Calculated properties

Li2Ga2GeS6 (Fdd2), holes by r2SCAN + spin-orbit coupling => Seebeck coefficient at 600 K and a carrier concentration of 1e+18 cm⁻³ 678 μV/K, Seebeck coefficient at 600 K and a carrier concentration of 1e+19 cm⁻³ 480 μV/K, Seebeck coefficient at 600 K and a carrier concentration of 1e+20 cm⁻³ 289 μV/K, Seebeck coefficient at 600 K and a carrier concentration of 1e+21 cm⁻³ 131 μV/K
triclinic Bi6O20SrV4 (P-1), electrons as charge carriers by HSE06 + spin-orbit coupling (remark: The electrons are so heavy that they may hop rather than move in bands, which the calculation assumes) => Seebeck coefficient at 600 K and a carrier concentration of 1e+18 cm⁻³ -745 μV/K, Seebeck coefficient at 600 K and a carrier concentration of 1e+19 cm⁻³ -546 μV/K, Seebeck coefficient at 600 K and a carrier concentration of 1e+20 cm⁻³ -347 μV/K, Seebeck coefficient at 600 K and a carrier concentration of 1e+21 cm⁻³ -144 μV/K
cubic Se3TeZn4 (P-43m), electrons as charge carriers by r2SCAN + spin-orbit coupling => Seebeck coefficient at 600 K and a carrier concentration of 1e+18 cm⁻³ -328 μV/K, Seebeck coefficient at 600 K and a carrier concentration of 1e+19 cm⁻³ -150 μV/K, Seebeck coefficient at 600 K and a carrier concentration of 1e+20 cm⁻³ -48 μV/K
tetragonal magnesium metastannate (I4/mcm), p-type conduction by HSE06 + spin-orbit coupling => Seebeck coefficient at 600 K and a carrier concentration of 1e+18 cm⁻³ 857 μV/K, Seebeck coefficient at 600 K and a carrier concentration of 1e+19 cm⁻³ 659 μV/K, Seebeck coefficient at 600 K and a carrier concentration of 1e+20 cm⁻³ 460 μV/K, Seebeck coefficient at 600 K and a carrier concentration of 1e+21 cm⁻³ 261 μV/K
B4C (Cm), holes by HSE06 + spin-orbit coupling => Seebeck coefficient at 600 K and a carrier concentration of 1e+18 cm⁻³ 527 μV/K, Seebeck coefficient at 600 K and a carrier concentration of 1e+19 cm⁻³ 331 μV/K, Seebeck coefficient at 600 K and a carrier concentration of 1e+20 cm⁻³ 154 μV/K, Seebeck coefficient at 600 K and a carrier concentration of 1e+21 cm⁻³ 98 μV/K
SrGaAsO (P63mc), holes by r2SCAN + spin-orbit coupling => Seebeck coefficient at 600 K and a carrier concentration of 1e+18 cm⁻³ 531 μV/K, Seebeck coefficient at 600 K and a carrier concentration of 1e+19 cm⁻³ 338 μV/K, Seebeck coefficient at 600 K and a carrier concentration of 1e+20 cm⁻³ 181 μV/K, Seebeck coefficient at 600 K and a carrier concentration of 1e+21 cm⁻³ 75 μV/K
orthorhombic potassium orthonitrate (Pnma), electrons as charge carriers by HSE06 + spin-orbit coupling => Seebeck coefficient at 600 K and a carrier concentration of 1e+18 cm⁻³ -510 μV/K, Seebeck coefficient at 600 K and a carrier concentration of 1e+19 cm⁻³ -314 μV/K, Seebeck coefficient at 600 K and a carrier concentration of 1e+20 cm⁻³ -136 μV/K
cubic double perovskite strontium zinc tungstate, electrons as charge carriers by HSE06 + spin-orbit coupling => Seebeck coefficient at 600 K and a carrier concentration of 1e+18 cm⁻³ -799 μV/K, Seebeck coefficient at 600 K and a carrier concentration of 1e+19 cm⁻³ -601 μV/K, Seebeck coefficient at 600 K and a carrier concentration of 1e+20 cm⁻³ -403 μV/K, Seebeck coefficient at 600 K and a carrier concentration of 1e+21 cm⁻³ -208 μV/K
triclinic PZT 75/25 (P1), p-type conduction by HSE06 + spin-orbit coupling => Seebeck coefficient at 600 K and a carrier concentration of 1e+18 cm⁻³ 651 μV/K, Seebeck coefficient at 600 K and a carrier concentration of 1e+19 cm⁻³ 454 μV/K, Seebeck coefficient at 600 K and a carrier concentration of 1e+20 cm⁻³ 261 μV/K, Seebeck coefficient at 600 K and a carrier concentration of 1e+21 cm⁻³ 87 μV/K
Y3Ga5TiO14 (P321), holes by HSE06 + spin-orbit coupling => Seebeck coefficient at 600 K and a carrier concentration of 1e+18 cm⁻³ 743 μV/K, Seebeck coefficient at 600 K and a carrier concentration of 1e+19 cm⁻³ 545 μV/K, Seebeck coefficient at 600 K and a carrier concentration of 1e+20 cm⁻³ 347 μV/K, Seebeck coefficient at 600 K and a carrier concentration of 1e+21 cm⁻³ 160 μV/K
cubic NaO4Pt3 (Pm-3n), electrons as charge carriers by r2SCAN + spin-orbit coupling (remark: The undoped crystal's own electrons and holes change the coefficient by 10 μV/K or more up to 10²¹ per cm³ at 300 K, up to 10²¹ at 600 K and up to 10²¹ at 900 K, and the second set's often at heavier doping and lower temperature too. Those values, of which some even have their sign reversed, hang on the overlap, and on giving electrons and holes the same relaxation time. r2SCAN can close a real gap) => Seebeck coefficient at 600 K and a carrier concentration of 1e+18 cm⁻³ 8 μV/K, Seebeck coefficient at 600 K and a carrier concentration of 1e+19 cm⁻³ 8 μV/K, Seebeck coefficient at 600 K and a carrier concentration of 1e+20 cm⁻³ 8 μV/K, Seebeck coefficient at 600 K and a carrier concentration of 1e+21 cm⁻³ 12 μV/K
hexagonal lithium decahydro-closo-decaborate (P6422), electrons as charge carriers by HSE06 + spin-orbit coupling => Seebeck coefficient at 600 K and a carrier concentration of 1e+18 cm⁻³ -709 μV/K, Seebeck coefficient at 600 K and a carrier concentration of 1e+19 cm⁻³ -511 μV/K, Seebeck coefficient at 600 K and a carrier concentration of 1e+20 cm⁻³ -313 μV/K, Seebeck coefficient at 600 K and a carrier concentration of 1e+21 cm⁻³ -120 μV/K